At the PET-MAD scaled to r2SCAN, in a cluster expansion on structures that the potential relaxed and DFT didn't level, AgCd2InS4 in Cm, no. 8 (pair: Ag Cd) (remark: or higher) shows an onset temperature of the fully disordered phase (DFT-scaled ML-potential cluster expansion) of 4000 K.
According to PET-MAD scaled to r2SCAN, in a cluster expansion on structures that the potential relaxed and DFT didn't, Pd8CuSb2 in Immm, no. 71 (pair: Cu Pd) (remark: or higher) has an onset temperature of the fully disordered phase (DFT-scaled ML-potential cluster expansion) of 4000 K.